First-principles data

r2SCAN+rVV10 run on bare Ru(0001), HfI4 adsorbed on a full inhibitor layer of butylphosphonic acid (bound by BuPO3H2 → PC4H10O3* + ½ H2; 5.7 per nm²), less one molecule per cell,, 1.57 nm² cell (remark: the reference layer relaxed to a lower form) finished: nearest-neighbour distance from the molecule's Hf to inhibitor H = 3.26 Å, height of the precursor's Hf relative to the undisturbed layer's topmost non-H atom = 2.5 Å, Bader charge of the adsorbate = -0.08 e